Compound, Symmetry, Case, Theory, Computed least direct gap [eV]
orthorhombic CuLa3O2S3, "Pnma, orthorhombic", -, r²SCANh, 1.83
phenakite-type MoLi2O4, -, -, HSE, 6.17
spinel MnFe2O4, Fd-3m, on the r2SCAN+U structure, HSE, 1.63
CsSbSe2, P21/c, -, optB88-vdW, 1.36